The neutral molybdenum vacancy in tetragonal NiCoMo₂ in P4/mmm (32-atom cell) was studied in GAM, where its electronic density of states near the Fermi level (within about 0.4 eV) equals 0.980 states/eV per atom, its near-EF spin polarization equals -3.21 %, its total spin moment ms of the cell equals 6.6 μ_B and its maximum atom-resolved spin moment equals 1.102 μ_B.
Within optPBE-vdW, cubic Cr₄TaTi in F4̄3m is found to have an electronic density of states near the Fermi level (within about 0.4 eV) of 0.817 states/eV per atom.
A neutral Al vacancy (next to 4 N) in Ga4Al4N5As3 in Cm (32-atom cell) was studied in TM (remark: doubtful: a label or description may not fit the structure that was computed), where its electronic density of states near the Fermi level (within about 0.4 eV) equals 0.115 states/eV per atom.
Within LAK, cubic SnTi₃ in Pm3̄m is found to have an electronic density of states near the Fermi level (within about 0.4 eV) of 1.283 states/eV per atom.
Within optB88-vdW, neutral nitrogen in an interstitial position in tetragonal Al₄CuTi in I4/mmm (24-atom cell) is found to have an electronic density of states near the Fermi level (within about 0.4 eV) of 0.477 states/eV per atom.
A zinc dopant on a copper site in tetragonal Cu₂Ca₃ in P4/mbm (1 in 12) was studied in DFT-r2SCAN, where its electronic density of states near the Fermi level (within about 0.4 eV) equals 0.646 states/eV per atom.
A neutral Ir vacancy (site 1 of 3) in Ir3PtGe4 in Pm (32-atom cell) was studied in r2SCAN+D3(BJ), where its electronic density of states near the Fermi level (within about 0.4 eV) equals 0.299 states/eV per atom.
Sb substituting for Sn (next to 4 Hf, 4 Nb and 1 Zr) in HfZrNb2Sn2 in I4mm (1 in 10) was studied in DFT-PBEsol, where its electronic density of states near the Fermi level (within about 0.4 eV) equals 0.537 states/eV per atom.